Within PBEsol, a neutral Se vacancy in HfZrSe2Te2 [P2/m] (24-atom cell) is found to have an avg. 1NN radial relaxation around the defect (+ outward, − inward) of 0.356 angstrom and a displacement d_max of the most displaced host atom of 0.364 angstrom. the YCuCoP2 (100) surface [I-4m2] (3.9-Å-thick slab) was studied in PBE (remark: doubtful), where its DOS within ~0.2 eV of EF equals 0.406 states/eV per atom. Within HSE06@PBE, a (110)-oriented surface of orthorhombic tridymite (silica) [C2221] (13.2-Å-thick slab) is found to have a computed band-gap energy of 3.50 eV. In the lab, bulk SiO2 (amorphous, fused silica) shows a band gap of 9.0 eV (298 K). The (100) surface of ZrSiS [P4/nmm] (8.9 Å film) was studied in r²SCAN, where its average nearest-neighbor distance equals 2.564 angstrom, its height difference between the highest and lowest nuclei in the film equals 7.266 angstrom and its minimum atomic pair distance r_min equals 2.463 angstrom. the PdSeS (100) surface [Pca21] (8.7-Å-thick slab) was studied in HSE06 (remark: doubtful: the k-points may have missed a band edge, or a crossing of bands), where its computed band-gap energy equals 0.27 eV. Measurements on bulk PdSeS (PdS2 type) find a band gap of 0.65 eV. A neutral V_In center in InAlO3 [P63/mmc] (30-atom supercell, referenced to the pure elements) was studied in MACE-MPA-0+D3(BJ) (machine-learned potential), where its E_f equals 8.08 eV. Within PBEsol+D3(BJ), InGaAl2O6 [R3] (remark: doubtful) is found to have a directionally averaged hole effective mass (harmonic mean) of 1.634 m_0. Within PBE, the ordered Si0.5Ge0.25Sn0.25 (11-20) surface [R3m] (H-capped slab of thickness 8.2 Å) is found to have a slab thickness between the outermost non-H nuclei of 6.495 angstrom and a smallest separation between two non-hydrogen atoms of 2.382 angstrom. The (110) surface of MgZnTe2 [Pmc21] (7.8 Å film) was studied in HSE06@PBE, where its computed band-gap energy equals 2.86 eV. A (0001)-cut slab of vanadium disilicide (around 10 Å in thickness) was studied in LDA, where its magnetic moment per atom equals 0.11 μ_B/atom. Within PET-OMAD-S (machine-learned potential), the CuSeS (100) surface [Pca21] (12.0-Å-thick slab) is found to have a specific surface energy of 0.25 J m⁻². the CsBaI3 (010) surface [Pnma] (10.5-Å-thick slab) was studied in MACE-MPA-0 (machine-learned potential), where its specific surface energy equals 0.17 J m⁻².